RPBE predicts that diffusion of the pair of substitutional Ge and a vacancy on Si sites along the (211) twin boundary in C11b WSi2 (remark: not checked against measurements; may be too low, as the bulk's cell is small) has a segregation energy referenced to the identical defect in bulk WSi2 (negative values favor segregation) of -1.16 eV.